First-principles data

Q: What does r2SCAN+rVV10 give for (H3O)4HfTaF12 (P-1, No. 2)?
A: The shear modulus μ is 10 GPa and the Young's modulus is 24 GPa.

Task: estimate the DFT (r2SCAN) result for Sc2CuSi (P2_1/m, No. 11).
Answer: shear modulus μ 38 GPa and Young's modulus 100 GPa